Computed values

[DFT (r2SCAN)] monoclinic HfO₂, palladium on the hafnium site (PdHf), net spin moment: 1 μB for charge -1, 0 μB for charge -2, metastable defect configuration for charge -1 (remark: a lower electronic state was found; such values missed their lab check): Franck–Condon shift d_FC in charge state -1, from the geometry of charge state -2 = 0.90 eV, S_HR in charge state -1, from the geometry of charge state -2 = 44, effective phonon energy ħΩ in charge state -1, along the -1/-2 configuration coordinate = 15 meV, Franck–Condon shift d_FC in charge state -2, from the geometry of charge state -1 = 1.67 eV, S_HR in charge state -2, from the geometry of charge state -1 = 69, effective phonon energy ħΩ in charge state -2, along the -1/-2 configuration coordinate = 21 meV
[HSE06 + a hydrogenic model with r2SCAN's band mass] cubic BAs in F4̄3m, tin on the boron site (SnB) (remark: this method missed its lab check): (+/0) thermodynamic transition level above the valence band edge = 1.78 eV, (+/0) thermodynamic transition level below the conduction band edge = 0.05 eV
[PW6B95-D3(BJ)//ωB97X-D3(BJ)] the product complex of the gas-phase silylation Cu(iPr-amd) + Si2H6 → Cu(SiH3) + SiH3N(C(CH3)(NCH(CH3)2))(CH(CH3)2), singlet; iPr-amd: N,N'-diisopropylacetamidinate (remark: not checked against measurements): ΔH_298 with respect to the isolated reactants = -169.2 kJ mol⁻¹
[DFT (PBEsol)] Zn-Si co-doped wurtzite AlN with 16.7% Zn and 16.7% Si on the cation sites, (0001) thin film under -2% biaxial strain, one quasirandom Al₃₂Zn₈Si₈N₄₈ supercell (remark: the same calculation in r2SCAN+rVV10 missed its lab check): ε_∞ perpendicular to c = 4.81, ε∞ (E ∥ c) = 5.11
[PBEsol ΔSCF on r2SCAN+rVV10 geometries] α-cristobalite SiO2(101) with 4.9 single silanols per nm², C atom (in a molecule with no bond to the surface; bonded to 2 H and 2 C; C-C 1.49 to 1.52 Å) of intact adsorbed butanal, coverage 0.61 per nm² (remark: its lab check passed, but had no case like this; at best metastable, as a reacted form is lower): C 1s BE (vs. E_vac of the adsorbate-free surface, one-point calibration to experiment) = 291.25 eV
[optB88-vdW//rev-vdW-DF2] CCHCHCHC adsorbed on Si-terminated C49-TiSi2(021) (axes a < c < b) (remark: the same calculation in rev-vdW-DF2 missed its lab check): formation energy with CH₄(g) and H₂(g) as reference states = 5.84 eV
[PBE0-D3(BJ)/SMD//B3LYP-D4] aqueous oxidation of the Ge-Ge bond of GeH2(GeH3)-GeH3 (a cluster model of germanium) by H2O2 with H3O⁺, one-step oxidation mechanism, with 3 additional explicit waters, etchant as a preformed complex at 1 M (remark: this method missed its lab check; the change with temperature is unreliable; ωB97M-V's barriers for Ge and SiGe are far above those from measured etch rates): log₁₀(k_TST/s⁻¹) per bond (80 °C, [preassociated etchant] = 1 M) = -7.4
[PBEsol on rescaled r2SCAN geometries] Os in P6₃/mmc, free-standing (112̄0) slab, 1.1 nm thick,, 8 ML thick (remark: the relaxation wasn't fully converged; functionals differ widely on its moments): density of states at the Fermi level = 1.10 states/(eV atom)